amorphous Ga-Zn mixed oxide with a molar Ga-to-Zn ratio of 1:2, O atom (bonded to 3 Ga; to 3 Ga and 1 Zn without the defect; 2.54 Å from the defect) at an O vacancy holding one H (charge -1; as H on metal; the missing O was bonded to 2 Ga and 1 Zn; nearest metals Ga at 1.6 Å, Ga at 1.7 Å, Zn at 2.1 Å, Zn at 2.6 Å and Zn at 3.5 Å) / DFT-r2SCAN (remark: not checked against measurements; a learned potential made the glass; metals trap two of the electrons, and in HSE06 such forms are almost never as stable as charge +1; without the cell's charged background, about 0.2 eV higher per unit of positive charge; with the core hole its sign may differ) / initial-state O 1s binding energy relative to the average for oxygen in the defect-free film: 0.33 eV / O 1s binding energy shift without final-state effects, relative to the same atom in the absence of the defect: -0.32 eV
gas-phase dissociation GaMe(NMe3) → Ga(NMe3) + CH3 / r2SCAN-D4//ωB97X-D3(BJ) (remark: not checked against measurements) / BDE(0 K): 2.42 eV
the reaction MoCp2* + H* → Mo(Cp)* + CpH* on Mo(111) / harmonic transition-state theory on optB88-vdW//rev-vdW-DF2 (remark: the same calculation in rev-vdW-DF2 missed its lab check on barriers; the saddle is only one stage's, and another may be higher; DFT didn't follow the whole path) / log10 k_fwd (s⁻¹ per site, unit coverages) at 200 °C: -2.4 / log10 k_fwd (s⁻¹ per site, unit coverages) at 300 °C: 0.3 / log10 k_fwd (s⁻¹ per site, unit coverages) at 400 °C: 2.1 / log₁₀(k_−1/s⁻¹), reverse step, per site with θ = 1 for each reacting adsorbate, T = 300 °C: 0.8
(0001) surface of β-Si3N4 with 6.0 OH and 6.0 NH groups per square nanometre, reaction O-H* + Mo(MeCp)(CO)2(NO) → O-Mo(CO)2(NO)* + MeCpH (Mo(MeCp)(CO)2(NO) = dicarbonyl(methylcyclopentadienyl)(nitrosyl)molybdenum), lateral cell area 1.50 nm², under 10 Pa of gas / transition-state theory on ωB97M-V//r2SCAN+rVV10 (remark: r2SCAN+rVV10 missed its lab check on sticking probabilities; a higher saddle may lie on the way; an unconfirmed saddle; the slab has a lower form) / log10(r_net / s⁻¹) per site at 150 °C, competing reactions neglected: -12.7 / log10(r_net / s⁻¹) per site at 250 °C, competing reactions neglected: -10.7 / log10(r_net / s⁻¹) per site at 350 °C, competing reactions neglected: -9.2 / log10(r_net / s⁻¹) per site at 450 °C, competing reactions neglected: -8.2
gas-phase ion-pair formation e⁻ + AlH2(iBu) → AlH(iBu)⁺ + H⁻ + e⁻ / B2GP-PLYP-D3(BJ)//ωB97X-D3(BJ) (remark: not checked against measurements) / thermochemical reaction threshold ΔE(0 K): 9.13 eV
an isolated pair of neutral Xe and Pb atoms, lowest electronic state found, relative to the separate atoms / scalar-relativistic ωB97M-V (remark: not checked against measurements; lacks spin-orbit coupling, which matters here) / interaction potential at an internuclear distance of 1.2 Å: 170.5 eV / interaction potential at an internuclear distance of 1.3 Å: 115.9 eV / interaction potential at an internuclear distance of 1.4 Å: 80.19 eV / interaction potential at an internuclear distance of 1.5 Å: 56.23 eV / interaction potential at an internuclear distance of 1.6 Å: 39.77 eV / interaction potential at an internuclear distance of 1.8 Å: 20.13 eV
α-AlF3(01-12) + 1 AlF3, reaction Al(py)* + 3 F* → AlF3(py)(g) (py = pyridine) at the added Al atom (originally bonded to 5 F), surface area of 1.92 nm² per cell / rev-vdW-DF2//r2SCAN+rVV10 (remark: not checked against measurements; a state may be metastable) / energy required for desorption of the etch product: 2.23 eV
wurtzite-structure GaN with 8.33% of its cation sites occupied by B, (0001) thin film under +2% biaxial strain, one quasirandom Ga44B4N48 supercell / DFT-r2SCAN (remark: not checked against measurements) / piezoelectric coupling coefficient kt^2: 1.9 %
rock salt AlN with Zn on 4.17% of the cation sites and Ti on 4.17% of the cation sites, stress-free, one quasi-random Al44Zn2Ti2N48 cell / r2SCAN+rVV10 / unit-cell volume per cation site: 16.71 Å^3
rutile TiO2, (001) film strained 25% of the way to the lattice of RuO2, space group P42/mnm, the ideal rutile cell's axes a ≤ b / r2SCAN+rVV10 (remark: not checked against measurements) / lattice parameter along the a axis: 4.554 Å / cell length b: 4.554 Å / cell parameter along the c axis: 2.963 Å / cell volume per formula unit: 30.73 Å^3
InGaZnO4 (amorphous, low density, 5.53 g/cm³), O atom (bonded to 2 In, 1 Ga and 1 Zn; 3.44 Å from the defect) at interstitial H (charge +1; as a hydroxyl; nearest metals Zn at 2.3 Å, Ga at 2.4 Å, Zn at 2.8 Å, Zn at 2.9 Å and Zn at 3.1 Å) / DFT-r2SCAN (remark: such values missed their lab check; a learned potential made the glass) / oxygen-17 quadrupolar coupling C_Q: -2.29 MHz / quadrupolar asymmetry: 0.36
gaseous Ru(CO)(PH3)⁺, doublet, cation of: carbonyl(phosphine)ruthenium / B2GP-PLYP-D3(BJ)//ωB97X-D3(BJ) / electronic energy difference E(quartet) − E(doublet): 0.39 eV
diamond-cubic Ge in Fd-3m, Ta on Ge's site / DFT-r2SCAN / net atomic charge of Ta from Bader analysis, defect charge state -1: 0.99 e
Cu-for-Si substitution at the Σ5 (310)[001] STGB of fluorite CoSi2, replacing Si at the most open boundary site, coverage of one solute atom per 0.89 nm² / DFT-r2SCAN (remark: not checked against measurements) / energy change on moving the solute from a substitutional site in bulk CoSi2 to the segregation site: -1.27 eV
the gas-phase dissociative electron attachment e⁻ + Zn(allyl)Me → Zn(allyl) + CH3⁻ / CCSD(T)//ωB97X-D3(BJ) (remark: not checked against measurements) / thermochemical reaction threshold ΔE(0 K): 3.07 eV
gas-phase dissociative ionization e⁻ + Ir(thd)(CO) → Ir(thd)⁺ + CO + 2 e⁻, thd: 2,2,6,6-tetramethyl-3,5-heptanedionato / ωB97M-V//ωB97X-D3(BJ) (remark: not checked against measurements; far from the other functionals) / thermochemical reaction threshold ΔE(0 K): 9.49 eV
Ta5Ni4P4 in I4/m, r2SCAN structure / DFT-PBEsol / G/A (ballistic) across (001): 0.345 ×10¹⁵ S/m² / G/A (ballistic) across (100): 0.305 ×10¹⁵ S/m² / G/A (ballistic) across (110): 0.306 ×10¹⁵ S/m² / G/A (ballistic) across (101): 0.340 ×10¹⁵ S/m² / G/A (ballistic) across (111): 0.335 ×10¹⁵ S/m²
H-terminated Si(110) (one H per surface Si atom), etch step (*Si)(*SiH)SiF2 + H2O(g) → (*SiH)SiF2(OH) + *SiH (H2O breaking the Si-Si back bond; once the site has reacted with 1 HF), simulation cell of 1.25 nm² / rev-vdW-DF2//r2SCAN+rVV10 (remark: r2SCAN+rVV10 missed its lab check on barriers; a higher saddle may lie on the way) / energy barrier from the adsorbed reactants to the transition state: 0.83 eV / transition state energy ETS referenced to the free reactants: 0.61 eV / reverse barrier: 2.05 eV
Al(CH3)2F adsorbed on the Al-terminated (110) surface of γ-TiAl / rev-vdW-DF2 / ΔE_ZPE,ads: 0.01 eV / adsorbate net charge from Bader charge analysis: -1.00 e / ΔΦ upon adsorption (1 adsorbate per 1.37 nm²): 0.03 eV / highest adsorbate normal-mode frequency (harmonic approximation): 3008 cm^-1
elementary step *SiI3OCH(CH2N(CH3)2)(CH3) → *SiI2OCH(CH2N(CH3)2)(CH3) + *I over NiSi2(111) (Si-terminated) / rev-vdW-DF2 (remark: not checked against measurements) / energy of reaction with all species adsorbed separately: -1.19 eV
O vacancy decorated with 2 H atoms near the amorphous Al2O3/amorphous InGaZn4O7 interface, 6.4 Å into the a-InGaZn4O7 from interface 1 / DFT-HSE06 (remark: one site in one model; the passivant doesn't stay bonded at the defect) / net spin polarization N↑ − N↓ in charge state +2: 0.00 μB
thermal ALD Ru on Ru(0001), pulse sequence RuOF4 → 1,3-cyclohexadiene, doses: 10 Pa for 2 s then 100 Pa for 10 s, with 5 s purges, chd: 1,3-cyclohexadiene / a mean-field microkinetic model on rev-vdW-DF2 (worse than guessing on published processes) (remark: this model missed its lab check; no growth of Ru, with solid RuO2 favoured; that may be false, as this functional puts deposition too far uphill) / net Ru growth per cycle at 200 °C: 0.00 atoms/nm² / net Ru growth per cycle at 300 °C: 0.00 atoms/nm²
bare monoclinic-phase ZrO2 (-111) substrate, C atom (bonded to O and 2 C) of intact adsorbed hexafluoroacetylacetone (enol), surface coverage 0.75 nm⁻² / r2SCAN ΔSCF on r2SCAN+rVV10 geometries (remark: its lab check passed, but had no case like this; at best metastable, as a reacted form is lower) / EB(C 1s) (adsorbate-free surface E_vac = 0, calibrated to one experimental line): 291.91 eV
amorphous Ga-Zn oxide (Ga:Zn = 2:1), O atom (neighbours Zn at 1.86 Å (which has 3 O), Zn at 1.90 Å (4 O), Zn at 1.91 Å (4 O); 2.55 Å from the defect) at interstitial H (charge 0; as H on metal; nearest metals Zn at 1.7 Å, Zn at 2.8 Å, Ga at 3.2 Å, Ga at 3.3 Å and Ga at 3.4 Å) / DFT-r2SCAN (remark: a learned potential made the glass; this form is never the stable one in HSE06) / Ns↑ − Ns↓ in the atom's PAW sphere: 0.004 electrons / np↑ − np↓ within the atomic PAW sphere: 0.181 electrons
AlCl3 on α-cristobalite SiO2(101) with 4.9 Si-H/nm², molecular adsorption, coverage 0.61 nm⁻² / r2SCAN+rVV10 / shortest bond from adsorbate Al to surface O: 1.98 Å / largest change in d(Al–Cl) from the free to the adsorbed molecule: 0.044 Å
Sb on Sn's site beside a vacancy of S in free-standing monolayer 1T-SnS2 / dielectric-dependent range-separated hybrid r2SCAN (remark: the defect holds the carrier little better than the perfect sheet does; such values missed their lab check) / trap level Et − Ev (2+/+): 0.50 eV / trap depth Ec − Et (2+/+): 3.09 eV / (+2/+1) transition level referenced to vacuum: -7.53 eV
polar orthorhombic (Pca21) ZrO2 with Gd on 6.25% of the cation sites and Nb on 6.25% of the cation sites, relaxed lattice parameters and positions (zero stress), one Zr28Gd2Nb2O64 SQS, no configurational averaging / DFT (LDA) (remark: not checked against measurements; 4f levels left out) / calculated electronic band gap (counting any defect levels): 3.17 eV
amorphous oxide with a metal composition of In:Ga:Zn = 1:3:6, O atom (neighbours Zn at 1.98 Å (which has 4 O), Zn at 2.01 Å (3 O), Zn at 2.03 Å (4 O), In at 2.09 Å (4 O)), quenched, defect-free, sample ID 1, 1 eV broadening applied, energy calibrant: measured ZnO peak / r2SCAN with a full core hole (remark: such values missed their lab check; a learned potential made the glass) / O K-edge XANES onset energy at σ = 0.25 Mb: 532.28 eV / center of gravity of the O K-edge absorption from 528 to 548 eV: 538.13 eV / O K-edge XANES peak energy (peak 1 of 4): 533.8 eV / O K-edge absorption peak energy (2nd of 4 peaks): 536.6 eV / O K-edge XAS peak energy E_peak (3rd of 4): 542.5 eV / O K-edge XAS peak position (4th of 4 peaks): 544.9 eV
O-covered Ir(111) (0.25 ML, fcc sites, 2×2), F atom (bonded to Ir of the surface; one of 3 alike) of reacted ClF3 (split into Cl (on Ir) and 3 × F (on Ir)), surface coverage 0.98 nm⁻² / PBEsol ΔSCF on r2SCAN+rVV10 geometries (remark: its lab check passed, but had no case like this; other products may be lower) / F 1s core-electron binding energy (CEBE) from EF on a scale anchored to one measured line: 682.07 eV
gas-phase dissociative ionization e⁻ + Ta(NtBu)F2 → Ta(NtBu)F + F⁺ + 2 e⁻ / PBE0-D3(BJ)//ωB97X-D3(BJ) (remark: not checked against measurements) / thermochemical reaction threshold ΔE(0 K): 23.98 eV
(111)-oriented TiN with O on every N site of the next growth layer and H attached to one of every three such O atoms, C atom (bonded to H and 2 C) of intact adsorbed hexafluoroacetylacetone (enol), surface coverage 1.08 nm⁻² / RPBE ΔSCF on r2SCAN+rVV10 geometries (remark: not checked against measurements; an idealized termination; a bond of the surface opens) / core-level C 1s binding-energy shift (relative to C bonded to H and 2 C in gaseous Hhfac, after adding the adsorbate-free surface's work function): -3.55 eV
amorphous oxide with a metal composition of In:Ga:Zn = 4:2:3, In atom (neighbours O at 2.07, 2.11, 2.12 and 2.13 Å; H at 1.89 Å; nearest metal In at 3.25 Å; 1.89 Å from the defect) at an O vacancy holding one H (charge +1; as H on metal; the missing O was bonded to 3 In and 1 Zn; nearest metals In at 2.1 Å, In at 2.3 Å, Zn at 2.4 Å, In at 2.7 Å and Zn at 3.1 Å) / DFT-r2SCAN (remark: such values missed their lab check, which had only other elements; a learned potential made the glass) / ¹¹⁵In NQCC (C_Q): -218 MHz / quadrupolar asymmetry: 0.89